First-principles data

Task: estimate the r²SCAN result for C at the asymmetric 86° grain boundary (8 -9 1 5)/(4 -3 -1 -15) in hcp Ru (lowest arrangement found, 1.93 solute atoms per nm²).
Answer: shortest C-Ru distance 1.97 Å, mean Bader charge of the C solute atoms -0.85 e and mean Voronoi volume of the C solute atoms 9.7 Å³